Calculated properties

Calculations on a 2D sheet of SnPt2S2Se4 with PBEsol yield an E_vac − E_VBM of 5.96 eV.